Simulation summary

| crystal | symmetry | case | functional | result |
|---|---|---|---|---|
| Zn₂Sn₂SbAs₃ | C2, monoclinic | - | r²SCAN+rVV10 | mean atomic volume 26 Å^3/atom |
| In₂SnTe | I4̄2d, tetragonal | (211) face | r2SCAN meta-GGA | surface energy 0.4 J m⁻² |
| TiFeAl | Amm2, orthorhombic | - | r2SCAN meta-GGA | density 5.05 g/cc; ΔE vs. competing phases 25 meV atom⁻¹; atomisation energy per atom 4.65 eV atom⁻¹; D(EF) 0.62 per eV per atom |
| NiPdSi₂ | Pmc2₁, orthorhombic | (110) face, slab: large | BEEF-vdW, on RPBE's structures | E_ads(H) from BEEF-vdW -0.52 eV; E_ads(S) from BEEF-vdW -1.395 eV; ΔE_H* − ΔE_S* from BEEF-vdW 0.88 eV |
| AgMg₂AlS₄ | Pmn2₁, orthorhombic | - | HSE06 hybrid DFT | theoretical energy band gap 3.8 eV |
| FeGa2Al6 | P4/nbm | - | r2SCAN meta-GGA | magnetization M 0.0 μB per atom |
| Y₂MgIr₂ | Immm, orthorhombic | - | r2SCAN meta-GGA | formation energy from the elements -0.8 eV atom⁻¹ |
| Sc2Ni2In | P4/mbm | (201) surface, no spin | r2SCAN meta-GGA | surface energy 1.4 J m⁻² |